Calculated properties

TaW2Ti in No. 12 by SevenNet-l3i5 (machine-learned potential) -> formation energy -0.09 eV/atom